With harmonic transition-state theory on RPBE//rev-vdW-DF2, we obtain for the reaction Ir(CH2CHCH2)3* → Ir(CH2CHCH2)2(CH2CCH2)* + H* on Ir(111) precovered with 3.7 NH per nm² (1.61 nm² cell) (remark: counts from the reactant's rearranged layer; the top may be too high, as its layer is in a higher form than the reactant's; the search may have missed a lower arrangement of the layer; the barrier may be too low, as DFT didn't follow the whole path; any barrier to entering the layer is left out; may be too fast, as any rise to the separated fragments isn't counted) a log10 of the reactive sticking coefficient at 300 °C, neglecting site blocking by the layer of -19.0. With harmonic transition-state theory on rev-vdW-DF2, we obtain for the reaction Ru(acac)2(CO)2* → Ru(acac)(CO)2* + acac* on Ru(10-15) precovered with 8.9 H per nm² (1.69 nm² cell, acac: acetylacetonate) (remark: this method missed its lab check on clean surfaces' barriers; the barrier may be too high, as the path starts above the reactants' lowest state; any barrier to entering the layer is left out; DFT didn't follow the whole path; may be too fast, as any rise to the separated fragments isn't counted) a log10 of the reactive sticking coefficient at 300 °C, neglecting site blocking by the layer of 0.0. With harmonic transition-state theory on optB88-vdW//rev-vdW-DF2, we obtain for RhCl(CO)2* dissociation to Rh(CO)2* + Cl* on Si/Rh(211) with 3.7 Si atoms/nm² (A = 1.07 nm²) (remark: the same calculation in rev-vdW-DF2 missed its lab check on clean surfaces' barriers; no saddle, as the path falls straight to the products; may be too fast, as any rise to the separated fragments isn't counted) a log10 of the fraction of gas-phase collisions with the surface that lead to reaction at 300 °C of 0.0. With harmonic transition-state theory on optB88-vdW//rev-vdW-DF2, we obtain for (CH3)3CNH2* dissociation to CH3C(CH2)(CH3)NH2* + H* on Cl/Mo(110) with 8.0 Cl atoms/nm² (A = 1.12 nm²) (remark: the same calculation in rev-vdW-DF2 missed its lab check on clean surfaces' barriers; the barrier may be too high, as the path starts above the reactants' lowest state; may be too fast, as any rise to the separated fragments isn't counted) a log10 of the reactive sticking coefficient at 300 °C, neglecting site blocking by the layer of -14.3.